Calculated properties

crystal	symmetry	system	theory	remark	result
amorphous InGaZnO₄ with a low mass density of 5.53 g cm⁻³	-	O atom (bonded to 3 In and 1 Zn at 1.96 to 2.30 Å), defect-free, melt-quenched sample 1	r²SCAN with semicore states	such values missed their lab check; a learned potential made the glass	¹⁷O quadrupolar coupling constant C_Q 3.18 MHz
hexagonal GaN	-	Sb incorporated on the Ga sublattice, charge state +2, free-carrier scattering neglected, defect concentration 1 × 10²⁰ cm⁻³, directionally averaged	r²SCAN + T-matrix and Boltzmann transport	this method missed its lab check on dopants that give free carriers; the defect's scattering is probably a little low	lattice thermal conductivity κ_L at room temperature including only the force-constant perturbation of the defect 182 W m⁻¹ K⁻¹
the gas-phase dissociative ionization e⁻ + GeH(OMe)2 → Ge(OMe)2 + H⁺ + 2 e⁻	-	-	CCSD(T)//ωB97X-D3(BJ)	not checked against measurements	thermochemical threshold at 0 K 14.67 eV
an isolated pair of neutral Zr and Xe atoms	-	lowest electronic state found, classical scattering by the repulsive part of the potential, by centre-of-mass energy	scalar-relativistic PBE0	not checked against measurements	momentum-transport cross section for collisions at 100 eV 5.96 Å²; momentum-transport cross section for collisions at 300 eV 3.63 Å²; momentum-transport cross section for collisions at 1000 eV 1.93 Å²; momentum-transport cross section for collisions at 3000 eV 1.03 Å²
aqueous ligand substitution [WO₃(OH)]⁻ + H₄SiO₄ → [WO₃(H₃SiO₄)]⁻ + H₂O	-	ligand, in any protonation state: silicate	ωB97M-V/SMD//B3LYP-D4 with no outer waters	not checked against measurements, and ωB97M-V/SMD's mean absolute error on binding constants is 8.1 log units	logarithm of the equilibrium constant (log_10 K) at 25 °C 0.8; standard free energy of reaction (ΔG°_r, 25 °C) -4.4 kJ mol⁻¹
m-HfO₂(010) with TiN(001) top and bottom electrodes and 3.7 additional O atoms per nm²	-	O atom (bonded to 1 Mg at 1.96 Å and 2 Hf at 1.96 to 2.06 Å; bonded to the added Mg; 4.2 Å into the monoclinic HfO2(010) from the electrode's outer plane) at Mg on Hf's site (3.2 Å into the monoclinic HfO2(010) from the electrode's outer plane) in a stack	PBEsol ΔSCF on r²SCAN geometries	atoms' shifts narrowly missed their lab check; one small model of the interface; the shift's zero is unsure by a few tenths of an eV	binding-energy shift of the O 1s photoelectron line from its mean position in defect-free m-HfO₂(010) at 3–5.5 Å from the metal -0.73 eV; initial-state O 1s binding-energy shift with respect to the mean peak position 3–5.5 Å from the metal in monoclinic HfO₂(010) without the defect -0.90 eV; final-state (screening) component of the O 1s binding-energy shift with respect to the mean peak position 3–5.5 Å from the metal in monoclinic HfO₂(010) without the defect 0.17 eV
yttrium aluminum garnet (Y₃Al₅O₁₂)	-	Si interstitial	HSE06 hybrid DFT	a lower state may be missing; the host's gap may be too narrow; this method missed its lab check	(4+/2+) thermodynamic transition level above the valence band edge 3.74 eV; (4+/2+) thermodynamic transition level below the conduction band edge 2.55 eV; (2+/0) thermodynamic transition level above the valence band edge 5.17 eV; (2+/0) thermodynamic transition level below the conduction band edge 1.13 eV
a-TiO₂ (4.1 OH/nm²)	-	reaction O-H* + Hf(NMe2)4 → O-Hf(NMe2)3* + HNMe2 (Hf(NMe2)4 = tetrakis(dimethylamido)hafnium) at a full inhibitor layer of pyridine (bound by pyridine + H* → C5H6N*; 1.4 per nm²), 1.46 nm² surface unit cell, gas-phase pressure of 10 Pa	transition-state theory on HSE06-D3(BJ)//r²SCAN+rVV10	not checked against measurements; includes a rearrangement of the surface; one patch of a glass that a learned potential made; the reference layer relaxed to a lower form; with estimated vibrations	Arrhenius activation energy of the gaseous product's desorption step, 250 °C 0.63 eV; log10 of the rate coefficient for desorption of the gaseous product in s⁻¹ at 250 °C 12.0
gas-phase dissociation ZrMe(OMe) → Zr(OMe) + CH3	-	-	CCSD(T)//ωB97X-D3(BJ)	not checked against measurements; a ground state's spin is unsure	bond dissociation energy at 0 K 2.61 eV
gas-phase oxidative-addition TS for RhCl(PF₃) + N₂H₄ → Rh(NH₂)₂Cl(PF₃)	-	reaction path with spin multiplicity 3	ωB97X-D3(BJ)	-	length of the N-N bond being cleaved 1.87 Å; Mayer bond index of the cleaving N–N bond 0.64; Rh-N distance (shorter forming bond) 2.02 Å; Rh-N Mayer bond order (shorter forming bond) 0.61; Rh-N distance (longer forming bond) 2.06 Å; Rh-N Mayer bond order (longer forming bond) 0.65
amorphous In-Ga-Zn oxide (In:Ga:Zn = 4:2:3)	-	Zn atom (bonded to 4 O; 2.78 Å from the defect) at interstitial H (charge -1; as a hydroxyl; nearest metals In at 2.6 Å, In at 2.8 Å, Zn at 2.8 Å, In at 2.9 Å and Zn at 3.0 Å)	r2SCAN meta-GGA	such values missed their lab check; a learned potential made the glass; it may ionize in a larger cell; metals trap two of the electrons, and in HSE06 such forms are almost never as stable as charge +1; the sign means little, as η is near 1	QCC C_Q for Zn-67 19.6 MHz; electric-field-gradient (EFG) asymmetry η 0.92
Hf	No. 194	Oᵢ diffusion, direction of slowest transport, nearly the same in all directions	RPBE + harmonic transition-state theory on rescaled r²SCAN geometries and vibrations	the same calculation in r2SCAN missed its lab check on diffusivities	log10 diffusivity (m²/s, T = 100 °C) -31.5; log10 diffusivity (m²/s, T = 400 °C) -20.2; log10 diffusivity (m²/s, T = 800 °C) -15.0; Arrhenius activation energy E_a of diffusion at 400 °C 1.88 eV; base-10 logarithm of the Arrhenius prefactor for diffusion in m²/s at 400 °C -6.2
(2×2)-O/Ru(0001) (0.25 ML, hcp hollow)	-	intact adsorbed RuCp2, surface concentration Γ = 0.99 nm⁻²	r²SCAN on r²SCAN+rVV10 geometries	-	work function with the adsorbate present 4.10 eV
InAl₇N₈	No. 8	P incorporated on the In sublattice, ordered alloy	DD-RSH-CAM	-	(2+/0) thermodynamic transition level above the valence band edge 4.51 eV; (2+/0) thermodynamic transition level below the conduction band edge 0.71 eV
two-atom system of uncharged V and Re in free space	-	lowest-energy electronic solution found, vs. two non-interacting atoms	scalar-relativistic CCSD(T)	not checked against measurements	potential energy of interaction with the atoms 0.4 Å apart 4361.3 eV; potential energy of interaction with the atoms 0.45 Å apart 3041.0 eV; potential energy of interaction with the atoms 0.5 Å apart 2177.8 eV; potential energy of interaction with the atoms 0.6 Å apart 1185.0 eV; potential energy of interaction with the atoms 0.7 Å apart 661.4 eV; potential energy of interaction with the atoms 0.8 Å apart 370.6 eV
product complex of the gas-phase reaction Al(CH3CH(CH3)O)(CH3)2 + SiF(OH)(OSiH3)2 → Al(OSiF(OSiH3)2)(CH3)2 + CH3CH(CH3)OH	-	singlet; second reactant: a molecular model of a silanol beside a fluoride; surface modeled: silica	ωB97M-V//ωB97X-D3(BJ)	not checked against measurements	H_rel (298 K, separated reactants as zero) -148.2 kJ mol⁻¹
polar orthorhombic HfO₂ whose cation sites are 12.5% La and 6.25% Ce, with 3.12% of the O sites vacant to compensate	-	zero pressure, one Hf₂₆La₄Ce₂O₆₂ SQS	HSE06 hybrid DFT	the polar phase is strongly distorted	tr(ε^S)/3 (static, relative) 25.5; static dielectric constant along the long a axis at fixed strain 22.0; strain-clamped static dielectric constant ε_bb 26.1; polar-axis (c) static dielectric constant, strain-clamped 28.3
In3AlAs4	P-43m	C on As's site, an ordered alloy	DD-RSH-CAM	-	distance between C and its nearest neighbor Al in the -1 charge state 1.99 Å; distance of the C atom from the lattice site, charge -1 0.05 Å
MoO₂Cl₂ on Si(100)-(2×1) with each dimer atom capped by a single Cl	-	coverage 0.85 × 10¹⁴ cm⁻², molecular state	RPA+rSE@PBEsol//r²SCAN+rVV10	not checked against measurements; at best metastable, as a reacted form is lower in r2SCAN+rVV10	adsorption energy (negative if bound) -0.33 eV
dissociative (e,2e) reaction of gas-phase SiH₃(NCO) leading to neutral SiH₂(NCO) and the H⁺ ion	-	-	ωB97M-V//ωB97X-D3(BJ)	not checked against measurements	thermochemical threshold at 0 K 17.38 eV
the gas-phase dissociative ionization e⁻ + Cu(OH)(dmap) → Cu(dmap) + OH⁺ + 2 e⁻	-	dmap: 1-dimethylamino-2-propoxo	ωB97M-V//ωB97X-D3(BJ)	not checked against measurements	thermochemical threshold at 0 K 16.26 eV
gas-phase reaction between VCl₄ and SiH₂ yielding the insertion product V(SiH₂Cl)Cl₃	-	-	PBE0-D3(BJ)//ωB97X-D3(BJ)	the same calculation in ωB97M-V missed its lab check on transition metals' reaction enthalpies	ΔH_r(T = 298 K) -226.5 kJ mol⁻¹
BCl₃ adsorbed on hydroxylated monoclinic HfO₂(-111) with 2.3 × 10¹⁴ terminal and 2.3 × 10¹⁴ bridging OH per cm²	-	coverage 0.76 × 10¹⁴ cm⁻², molecular state	HSE06-D3//r²SCAN+rVV10	not checked against measurements; a bond of the surface opens	adsorption energy (negative if bound) -2.50 eV
ferroelectric Pca2_1 Hf₀.₅Zr₀.₅O₂(111) film sandwiched between Ru(0001) electrodes under short-circuit conditions	-	6 cation planes thick, ordered alloy, hcp Ru strained to fit the film, abrupt single-domain model, polarization counted from cubic fluorite, with 1 O removed for each outermost cation at its top interface, polarized away from the top interface	RPBE on r²SCAN+rVV10 geometries	not checked against measurements	top-contact Schottky barrier for electrons minus that of the stoichiometric contact -0.23 eV
amorphous RuO₂ film on Ru(0001) bearing 3.8 OH/nm² (model of the native oxide on Ru)	-	inhibitor layer of bis(dimethylamino)dimethylsilane (bound by SiMe2(NMe2)2 + H* → SiC4H12N* + C2H7N), inhibitor coverage 0.6 nm⁻² (molecules), 1.57 nm² cell	r²SCAN+rVV10	one patch of a glass that a learned potential made	average Si-O bond length to the surface 1.65 Å; average N-Ru bond length to the surface 2.14 Å; mean Bader charge of the largest adsorbed fragment of a molecule 1.15 e; change in surface dipole moment per simulation cell from the uninhibited surface (positive when its positive end faces outward) 0.73 e Å
the gas-phase reaction Hf(CH3O)3Cp + Si(NH2)4 → Hf(NHSi(NH2)3)(CH3O)3 + CpH	-	second reactant: a molecular model of an amino group; surface modeled: silicon nitride	PBE0-D3(BJ)//ωB97X-D3(BJ)	not checked against measurements; the new group bends back onto the metal, which a surface may not allow	ΔH_r(T = 298 K) 31.0 kJ mol⁻¹
SbBr₂⁺ formation from gas-phase SbHBr₂ (e⁻ + SbHBr₂ → SbBr₂⁺ + H + 2e⁻)	-	-	PBE0-D3(BJ)//ωB97X-D3(BJ)	not checked against measurements	thermochemical threshold at 0 K 10.57 eV
the gas-phase dissociation SiH3SiH → SiH + SiH3	-	-	PBE0-D3(BJ)//ωB97X-D3(BJ)	not checked against measurements	bond dissociation energy at 0 K 2.58 eV
Pca2₁ ZrO₂ with Y on 12.5% and Nb on 12.5% of the cation sites	-	at zero stress, single quasirandom Zr₂₄Y₄Nb₄O₆₄ supercell without domain walls, tensor axes: 1 long axis, 3 along P (P = 0 in fluorite)	r²SCAN+rVV10	not checked against measurements	stiffness matrix element C11 321 GPa; stiffness matrix element C22 361 GPa; stiffness matrix element C33 346 GPa; stiffness matrix element C23 115 GPa; stiffness matrix element C13 90 GPa; stiffness matrix element C12 122 GPa
alpha-quartz SiO₂	-	defect pair of B incorporated on the Si sublattice and P incorporated on the Si sublattice, charge 0, C1 symmetry, local vibrational mode: the 4th highest of 6, mainly a stretch of O-P, in a phonon gap	r2SCAN meta-GGA	its lab check passed, but had no case like this	harmonic frequency 1005 cm⁻¹; harmonic LVM frequency with one ¹⁶O located 1.58 Å from the defect P replaced by ¹⁸O 975 cm⁻¹
amorphous-phase Ga₂O₃	-	H atom (neighbours Ga at 1.62 Å (which has 4 O), Ga at 2.04 Å (4 O), Ga at 2.18 Å (4 O); nearest O at 2.44 and 2.45 Å) at an O vacancy holding one H (charge +1; as H on metal; the missing O was bonded to 3 Ga; nearest metals Ga at 1.7 Å, Ga at 2.0 Å, Ga at 2.0 Å, Ga at 2.9 Å and Ga at 3.1 Å)	LAK on r²SCAN geometries	such values missed their lab check, which had only other elements; a learned potential made the glass	²H quadrupole coupling constant C_Q 0.071 MHz; electric-field-gradient (EFG) asymmetry η 0.34
Ir(CH3C(O)CHC(CH2)O)(CO)2 adsorbed on Si-terminated IrSi(011) (axes b < a < c)	-	-	r²SCAN+rVV10//rev-vdW-DF2	the same calculation in rev-vdW-DF2 missed its lab check; a bond is so stretched that an adsorbate may be little more than its pieces	formation energy ΔE_f with respect to solid iridium and gaseous CH₄, H₂O and H₂ 7.69 eV